First-principles data

formula, symmetry, system, functional, remark, result
TiCu2, Cmcm, +1.5% uniaxial strain parallel to [001], DFT (PBEsol), -, electronic density of states near the Fermi level (within about 0.2 eV) 0.568 states/eV per atom; strain energy per atom 2.016 meV/atom; uniaxial tensile stress (negative in compression) 3.181 GPa
Fe5CoPd2Ni2, P4/mmm, (001)-plane biaxial strain: -1%, HSE06 hybrid DFT, doubtful: it relaxed to a cell whose proportions differ from the given one's by over 8%, electronic density of states near the Fermi level (within about 0.2 eV) 0.285 states/eV per atom; spin polarisation near the Fermi level -24.21 %; highest spin moment of any atom 3.543 μ_B; strain energy per atom 0.127 meV/atom; average in-plane stress (tensile positive) -0.478 GPa
PtCu3, Pmm2, -1% uniaxial strain along [010], optB88-vdW, -, electronic density of states near the Fermi level (within about 0.2 eV) 0.330 states/eV per atom; Fermi velocity averaged over the Fermi surface 6.454 10⁵ m/s
PtLi7, Fm-3m, -, MS-B86bl, "doubtful: the k-mesh, or the interpolation on it, may be too coarse", electronic density of states near the Fermi level (within about 0.2 eV) 0.345 states/eV per atom
YNiAl4Sn2, R-3m, -, DFT-LDA, -, electronic density of states near the Fermi level (within about 0.2 eV) 0.225 states/eV per atom
RuSe4, C2/m, (001)-plane biaxial strain: +1.5%, r2SCAN+rVV10, -, electronic density of states near the Fermi level (within about 0.2 eV) 0.268 states/eV per atom; strain energy per atom 4.345 meV/atom; average in-plane stress (tensile positive) 2.239 GPa
Ti5Al2C3, R-3m, -1% uniaxial strain parallel to [11-20], r2SCAN meta-GGA, -, electronic density of states near the Fermi level (within about 0.2 eV) 0.316 states/eV per atom; strain energy per atom 1.364 meV/atom; uniaxial tensile stress (negative in compression) -3.346 GPa
Sn4C2TeSe, P-6m2, at 9 GPa, DFT (PBEsol), doubtful, electronic density of states near the Fermi level (within about 0.2 eV) 0.406 states/eV per atom
δ-Pd2Al3, P-3m1, +2% uniaxial strain along [1-100], DFT (PBEsol), -, electronic density of states near the Fermi level (within about 0.2 eV) 0.235 states/eV per atom; strain energy per atom 3.221 meV/atom; uniaxial tensile stress (negative in compression) 3.271 GPa
Zr2WAl2, P4/mbm, -, r2SCAN meta-GGA, -, electronic density of states near the Fermi level (within about 0.2 eV) 0.574 states/eV per atom
FeCu7, Fm-3m, cell parameters taken from FeIr7, r2SCAN meta-GGA, -, electronic density of states near the Fermi level (within about 0.2 eV) 0.905 states/eV per atom; spin polarisation near the Fermi level -63.39 %; highest spin moment of any atom 3.213 μ_B
Nb2GaCl6, C2/m, -, r2SCAN+rVV10, -, electronic density of states near the Fermi level (within about 0.2 eV) 0.088 states/eV per atom
SmB5C, P4mm, (001)-plane biaxial strain: +1%, DFT (PBEsol), -, electronic density of states near the Fermi level (within about 0.2 eV) 1.432 states/eV per atom; spin polarisation near the Fermi level 91.40 %; highest spin moment of any atom 5.509 μ_B; strain energy per atom 2.720 meV/atom; average in-plane stress (tensile positive) 4.649 GPa
Mg5NiIn, P4/mmm, -1.5% biaxial strain in the (001) plane, r2SCAN meta-GGA, -, electronic density of states near the Fermi level (within about 0.2 eV) 0.373 states/eV per atom; average in-plane stress (tensile positive) -0.696 GPa
Hf2BiAs, R-3m, -, HSE06 hybrid DFT, -, electronic density of states near the Fermi level (within about 0.2 eV) 0.333 states/eV per atom; Fermi velocity averaged over the Fermi surface 4.879 10⁵ m/s
Pd3S, Cmcm, "+3% uniaxial strain along [100], other dimensions held", DFT (PBEsol), -, electronic density of states near the Fermi level (within about 0.2 eV) 0.425 states/eV per atom; strain energy per atom 10.16 meV/atom; uniaxial tensile stress (negative in compression) 6.727 GPa
BaGeF, R-3m, -, r2SCAN meta-GGA, -, electronic density of states near the Fermi level (within about 0.2 eV) 0.093 states/eV per atom
La2Pd4GaAl3, P-4m2, -, MS-PBEl, -, electronic density of states near the Fermi level (within about 0.2 eV) 0.680 states/eV per atom
NbWMoCo5, Amm2, -, optB88-vdW, -, electronic density of states near the Fermi level (within about 0.2 eV) 1.060 states/eV per atom; spin polarisation near the Fermi level 5.28 %; highest spin moment of any atom 0.409 μ_B
Ti4RuAu, P4/mmm, -, DFT (PBEsol), -, electronic density of states near the Fermi level (within about 0.2 eV) 0.637 states/eV per atom
AlB2-type NbB2, P6/mmm, "[11-20], [0001] shear strain component = +1.5%", DFT-LDA, -, electronic density of states near the Fermi level (within about 0.2 eV) 0.350 states/eV per atom; Fermi velocity averaged over the Fermi surface 8.117 10⁵ m/s
TiV2Mo, Immm, cell parameters taken from TiV2Cr, DFT (PBEsol), -, electronic density of states near the Fermi level (within about 0.2 eV) 1.306 states/eV per atom; Fermi velocity averaged over the Fermi surface 3.338 10⁵ m/s; G_H 64.84 GPa; aggregate Young's modulus Y (VRH) 178.7 GPa; polycrystalline Poisson's ratio ν (Hill average) 0.378; polycrystalline longitudinal sound velocity 6.557 km s⁻¹
V2Au3Zn, P4/mmm, -, DFT (PBEsol), not the ground state; doubtful, electronic density of states near the Fermi level (within about 0.2 eV) 0.949 states/eV per atom
Ge2Ga2Te5, P-3m1, "+1% biaxial strain in the (0001) plane, other dimensions held", rev-vdW-DF2, -, electronic density of states near the Fermi level (within about 0.2 eV) 0.370 states/eV per atom; average in-plane stress (tensile positive) 0.999 GPa
CuCN2, R-3m, -, optB86b-vdW, -, electronic density of states near the Fermi level (within about 0.2 eV) 0.498 states/eV per atom; Fermi velocity averaged over the Fermi surface 3.811 10⁵ m/s
CaCoSb2, P4/nmm, -, PBEsol+SOC, -, electronic density of states near the Fermi level (within about 0.2 eV) 0.534 states/eV per atom; highest spin moment of any atom 0.588 μ_B; maximum magnitude of the site-projected orbital moment 0.044 μ_B
Sc3Se2S2, C2/m, "[010] axis strained by +2%, remaining dimensions unchanged", r2SCAN meta-GGA, -, electronic density of states near the Fermi level (within about 0.2 eV) 0.439 states/eV per atom; strain energy per atom 3.220 meV/atom; uniaxial tensile stress (negative in compression) 2.408 GPa
IrAgPtNiAl4, Pmmm, -, DFT-LDA, -, electronic density of states near the Fermi level (within about 0.2 eV) 0.312 states/eV per atom
Nb2Fe3Pt3, Pmmm, -, r2SCAN meta-GGA, -, electronic density of states near the Fermi level (within about 0.2 eV) 0.503 states/eV per atom; spin polarisation near the Fermi level -58.13 %; highest spin moment of any atom 2.754 μ_B
AuPbBi, P3m1, (0001)-plane biaxial strain: +2%, rSCAN, -, electronic density of states near the Fermi level (within about 0.2 eV) 0.376 states/eV per atom; Fermi velocity averaged over the Fermi surface 8.009 10⁵ m/s; average in-plane stress (tensile positive) 0.588 GPa
La2Sc2HfZrPt4, C222, "[100], [001] shear strain component = +4.5%", DFT-LDA, -, electronic density of states near the Fermi level (within about 0.2 eV) 0.871 states/eV per atom
Pb2Cr3As2O2, I-4m2, -, HSE06 hybrid DFT, -, electronic density of states near the Fermi level (within about 0.2 eV) 0.266 states/eV per atom; spin polarisation near the Fermi level 36.95 %; highest spin moment of any atom 3.698 μ_B